Simulation summary

compound  symmetry  case  theory  remark  result
isolated Ni(ads) on biaxially strained Cu(100) (ε = −1.5%, compressive)  -  -  transition-state theory on r2SCAN+rVV10  not checked against measurements; the prefactor is assumed, and may be tenfold off  adatom-surface atom exchange rate per path at 25 °C 6.6e-05 s⁻¹; adatom-surface atom exchange rate per path at 100 °C 0.15 s⁻¹; adatom-surface atom exchange rate per path at 250 °C 1000 s⁻¹; adatom-surface atom exchange rate per path at 400 °C 140000 s⁻¹
4H-SiC(000-1) surface with every top-layer C capped by one H, after 12.2 H per nm² are exchanged for Br  -  removal of one surface atom as CBr4(g), 0.98 nm² cell  rev-vdW-DF2//r2SCAN+rVV10  not checked against measurements; a rebuilt layer, which a real surface needn't reach; an upper bound; on the hexagonally stacked one of this polytype's two terraces  removal energy at the easiest site found, with any ligands taken from the surface 3.12 eV
the gas-phase protolysis WCl2F3 + HF → WClF4 + HCl  -  -  transition-state theory with Eckart tunneling on PBE0-D3(BJ)//ωB97X-D3(BJ)  the same calculation in ωB97M-V missed its lab check on rates; overstated, as the saddle lies below the reactants; strong spin-orbit coupling is left out  log10 k at 100 °C (high-pressure limit, k in cm³ molecule⁻¹ s⁻¹) -11.6; log10 k at 200 °C (high-pressure limit, k in cm³ molecule⁻¹ s⁻¹) -12.0; log10 k at 300 °C (high-pressure limit, k in cm³ molecule⁻¹ s⁻¹) -12.3; log10 k at 400 °C (high-pressure limit, k in cm³ molecule⁻¹ s⁻¹) -12.4
LaAlO3 (amorphous)  -  reaction Al-O + H2 → Al-H + H-O of one molecule with one Al-O bond, at one 1.76 Å bond picked for a low transition state, with the attacked Al bonded to 4 O, and the leaving O to 1 Al and 3 La at angles of 84°, 123° and 131° to the bond, in the product  r2SCAN+rVV10  a learned potential made the glass; other bonds change too; the attacked bond doesn't fully break  Al(attacked)–O(leaving) distance 1.86 Å; distance of the molecule's attacking hydrogen atom from the attacked aluminum atom 1.85 Å; internuclear distance r between the attacking and transferred H atoms of the molecule 2.64 Å; distance of the transferred hydrogen atom from the leaving oxygen atom 1.01 Å
magnesium monoxide  -  Na_Mg defect, charge 0, spin 1/2, about Cs symmetry, nucleus: O with 6 Mg at 2.09 to 2.13 Å, 2.9 Å from the atom with the most spin, mean of 2 alike  DD-PBE0 on HSE06 geometries  HSE06, which gave the structure, may spread the hole too far; its structure isn't quite that of the measured centre  isotropic hyperfine interaction with the oxygen-17 nucleus -2.74 MHz; anisotropic ¹⁷O hyperfine coupling constant b (A∥ = a + 2b) -6.53 MHz; eQV_zz/h at the ¹⁷O nucleus -0.89 MHz; Voronoi spin population of the atom 0.036 electrons
rutile GeO2 (P42/mnm) doped with H on 1.04% of the O sites (7.5×10²⁰ cm⁻³)  -  periodic array of neutral dopants, at the undoped r2SCAN lattice, no spin-orbit coupling  r²SCAN  the same calculation in HSE06 missed its lab check  optical band gap widening of the undoped host with the same number of electrons in the rigid-band model 1.048 eV; rigid-band electron optical effective mass of the undoped host at equal carrier density 0.412 m_0; unscreened plasma energy of the undoped host in the rigid-band approximation at the same electron concentration 1.58 eV
hydrogen-covered germanium (111) surface  -  neutral Al atom on Ge's site, 1.25 nm² cell  r2SCAN+rVV10  this method missed its lab check  energy of the substituent in the top layer relative to layer 8 (negative if favourable) 0.12 eV; segregation energy from the eighth atomic layer to the second atomic layer (negative if favourable) 0.07 eV; 8th-to-3rd-layer segregation energy (negative if favourable) 0.02 eV; energy of the substituent in layer 4 relative to layer 8 (negative if favourable) 0.03 eV; E_seg(8→1) with the site's H desorbed as ½ H2 (negative = favourable) 0.39 eV
clean Ge(001)-2×1  -  reaction SiH3Cl(g) → SiH2Cl* + H* (dissociative adsorption; SiH2Cl goes to the Sn atom and H to the Ge atom) at neighbouring atoms of two dimers in one row (bare Ge and bare Sn), 2.56 nm² cell  HSE06-D3(BJ)//r2SCAN+rVV10  not checked against measurements  adsorption energy prior to reaction, negative for binding -0.55 eV; energy change on going from the separated reactants to the product -1.02 eV
free sheet of graphene  -  one impact of a neutral 50 eV Ar atom, incident along the normal, on a line that passes 1.10 Å from C at the top and 1.11 Å from C at the top, slab at 0 K, depths below the host's highest atom, negative above it  r2SCAN molecular dynamics  one trajectory, not a mean  shortest projectile–atom distance in the 30.8 fs snapshot 1.93 Å; shortest projectile–atom distance in the 50.4 fs snapshot 2.35 Å; shortest projectile–atom distance in the 131.9 fs snapshot 2.82 Å; shortest projectile–atom distance in the 224 fs snapshot 3.64 Å; shortest projectile–atom distance in the 310.5 fs snapshot 2.98 Å; shortest projectile–atom distance in the 355.4 fs snapshot 3.71 Å
cubic indium monoarsenide  F-43m, No. 216  in shear on (110) along [001], other stresses relaxed  r²SCAN  -  change in volume when sheared to 1.4% strain 0.0 %; change in volume when sheared to 3.5% strain 0.0 %; change in volume when sheared to 7% strain 0.0 %; change in volume when sheared to 10.5% strain 0.0 %; change in volume when sheared to 14% strain -0.1 %; change in volume when sheared to 17.5% strain -0.1 %
aqueous cleavage of the Ga-O bond of Ga(OH)2(H2O)-OSn(OH)3 (a cluster model of an oxide of In, Ga, Zn or Sn, such as IGZO or ITO) by HF with H3O⁺  -  3 further explicit waters, etchant at 1 mol/L, its parts already together, a path on which the metal first binds the new group  ωB97M-V/C-PCM//B3LYP-D4  this method missed its lab check; includes the metal's uptake of water; the metal may hold too few waters; forms with a further bridge, which can be much lower, were left out  ΔG of the reactant complex vs. separated reactants (25 °C) -115.2 kJ mol⁻¹; ΔG_TS1 vs. isolated reactants (Ga–F bond making plus 2 H transfers, T = 25 °C) -99.9 kJ mol⁻¹; Gibbs free energy change from the separated reactants to the bond-intact intermediate bearing a new non-water ligand on the metal center at 25 °C -153.6 kJ mol⁻¹; Gibbs free energy ΔG at 25 °C of the second transition state, in which the Ga–O bond breaks and H is transferred, referenced to infinitely separated reactants -96.0 kJ mol⁻¹; ΔG of the product complex vs. separated reactants (25 °C) -142.7 kJ mol⁻¹
α-cristobalite SiO2(101) with 4.9 single silanols per nm²  -  reaction O-Ni(iPr-amd)* + H2 → O-NiH* + HiPr-amd (co-reactant's ligand exchange; following O-H* + Ni(iPr-amd)2 → O-Ni(iPr-amd)* + HiPr-amd; the grafted Ni is bonded to one O and one OH of the surface; iPr-amd = N,N'-diisopropylacetamidinato), 1.63 nm² cell  r2SCAN+rVV10  the reference surface isn't in its lowest form; the reference surface relaxed to a lower form; the surface has already gained unpaired spins  change in zero-point energy on adsorption, before reaction 0.05 eV
bare Ir(111)  -  ordered monolayer of the carboxylic acid C12H22O2 (R-COOH → RCOO* + ½ H2, R = undec-10-enyl), 5.24 molecules per nm², 1 per cell  optB88-vdW on rev-vdW-DF2 geometries  not checked against measurements; noisy by about 0.05 eV  Φ_bare 5.77 eV
Mg substituting for Al at the Σ3 (111)[1-10] symmetric tilt grain boundary in CsCl-type NiAl  -  1.76 solute atoms per nm²  RPBE  not checked against measurements  E_seg (best site, relative to the matching site in bulk NiAl, negative if bound) -0.31 eV
elemental silicon  -  (Bi_Si + Se_Si) complex, charge 0, spin 1/2, about C3v symmetry, nucleus: Se with 3 Si at 2.42 to 2.44 Å and 1 Bi at 3.16 Å, part of the defect, 2.42 Å from the atom with the most spin  HSE06  probably depends on the cell's size; the isotropic part lacks core polarization; in a test radical the isotropic part was over 25% off the all-electron value  ⁷⁷Se A-tensor principal component of least magnitude 849 MHz; principal Se-77 HFCC of intermediate magnitude 849 MHz; principal value of A(⁷⁷Se) with the largest magnitude 916 MHz
α-Al2O3  R-3c  La on Al's site next to Y on Al's site, charge 0, atom: O with 4 Al at 1.89 to 2.14 Å and 1 La at 2.84 Å, 2.8 Å from the defect  r2SCAN ΔSCF  such values missed their lab check  change in oxygen 1s binding energy from its perfect-crystal value 0.08 eV; initial-state contribution to the O 1s core-level shift relative to the perfect crystal 0.39 eV; final-state term of the O 1s CLS (referenced to the defect-free bulk) -0.31 eV
heavily doped GaP (F-43m) with 1.56% substitution of P by Si ([Si] = 3.9×10²⁰ cm⁻³)  -  periodic array of neutral dopants, at the undoped r2SCAN lattice  r²SCAN  not checked against measurements  mean stress-free linear lattice strain 0.046 %; lattice strain Δa/a0 normalised by the number of dopant atoms per unit volume 1.19 Å^3; calculated bandgap shift caused solely by the dopants' lattice strain 0.002 eV
amorphous In-Ga-Zn oxide (In:Ga:Zn = 3:1:1)  -  In atom (bonded to 6 O; 3.54 Å from the defect) at an O vacancy holding one H (charge -1; as H on metal; the missing O was bonded to 3 In and 1 Zn; nearest metals In at 2.0 Å, Zn at 2.2 Å, In at 2.3 Å, In at 2.3 Å and Ga at 3.0 Å)  LAK on r2SCAN geometries  such values missed their lab check, which had only other elements; a learned potential made the glass; it may ionize in a larger cell; metals trap two of the electrons, and in HSE06 such forms are almost never as stable as charge +1; includes a lasting rearrangement of the glass  nuclear quadrupole interaction constant C_Q(¹¹⁵In) -112 MHz
the aqueous cleavage of the In-O bond of In(OH)2(H2O)-OIn(OH)2(H2O) (a cluster model of In2O3) by H2PO4⁻  -  3 further explicit waters, etchant at 1 mol/L, a path on which the metal first binds the new group  ωB97M-V/C-PCM//B3LYP-D4  this method missed its lab check; the change with temperature is unreliable; the metal has fewer neighbors than in many solids, so may react far more easily than its film; the metal may hold too few waters; ωB97M-V's barriers on metals are below measured ones; forms with a further bridge, which can be much lower, were left out  log10 of the Eyring rate constant per bond (s⁻¹) at 80 °C and 1 M etchant 6.4; log10 of the Eyring rate constant per bond (s⁻¹) at 160 °C and 1 M etchant 7.4
amorphous In-Zn-O with In:Zn = 5:1  -  In atom (bonded to 6 O; to 5 O without the defect; 2.88 Å from the defect) at interstitial H (charge -1; as a hydroxyl; nearest metals Zn at 2.4 Å, In at 2.6 Å, In at 2.6 Å, In at 2.7 Å and In at 2.9 Å)  LAK on r2SCAN geometries  such values missed their lab check, which had only other elements; a learned potential made the glass; metals trap two of the electrons, and in HSE06 such forms are almost never as stable as charge +1; includes a lasting rearrangement of the glass  nuclear quadrupole interaction constant C_Q(¹¹⁵In) 153 MHz
adsorbate-free Ta(110) surface  -  ordered monolayer of the carboxylic acid C7HF5O2 (R-COOH → RCOO* + ½ H2, R = pentafluorophenyl)  r2SCAN+rVV10 on rev-vdW-DF2 geometries  not checked against measurements; a small difference, which magnifies errors; at one density or more, a carboxylate has bent over, and binds through its carbon too  incremental reaction energy per added molecule (3.26 → 3.72 nm⁻², negative if exothermic) -2.3 eV; incremental reaction energy per added molecule (3.72 → 4.35 nm⁻², negative if exothermic) -4.0 eV
MoF6* dissociation to MoF5* + F* on Si/Mo(321) with 5.4 Si atoms/nm²  -  1.11 nm² cell  harmonic transition-state theory on rev-vdW-DF2  this method missed its lab check on clean surfaces' barriers; may be too fast, as any rise to the separated fragments isn't counted; further bonds break past the saddle  log10 of the forward rate constant in s⁻¹ at 200 °C 8.9; log10 of the forward rate constant in s⁻¹ at 300 °C 9.6; log10 of the forward rate constant in s⁻¹ at 400 °C 10.0; base-10 logarithm of the reactive sticking coefficient at 300 °C 0.0
bare In0.5Ga0.5As(110)  -  O atom (bonded to H and C) of intact adsorbed acetic acid, coverage 0.69 per nm²  PBEsol ΔSCF on r2SCAN+rVV10 geometries  its lab check passed, but had no case like this; the alloy is an ordered stand-in; less sure, as electrons probably drifted into a level that the hole pulls down  O 1s core-level binding energy (CLBE, from the surface's pre-adsorption vacuum level, aligned to one measured peak) 538.67 eV
trigonal Cu2Al3  P-3m1, No. 164  self-supporting film (orientation (0001), thickness 2.99 nm), 30 atomic layers, both faces Al-terminated and cut 0.95 Å above the next Cu layer, 300 K, current along [11-20], by projection on atomic spheres  r²SCAN  magnetic here, unlike the bulk, perhaps spuriously; another spin state competes  proportion of the total ballistic conductance G_bal in atomic plane 7 from the top (a plane of copper) 5.1 %; proportion of the total ballistic conductance G_bal in atomic plane 8 from the top (a plane of aluminum) 1.5 %; proportion of the total ballistic conductance G_bal in atomic plane 9 from the top (a plane of copper) 4.8 %; proportion of the total ballistic conductance G_bal in atomic plane 10 from the top (a plane of aluminum) 1.8 %; proportion of the total ballistic conductance G_bal in atomic plane 11 from the top (a plane of aluminum) 1.8 %; proportion of the total ballistic conductance G_bal in atomic plane 12 from the top (a plane of copper) 4.7 %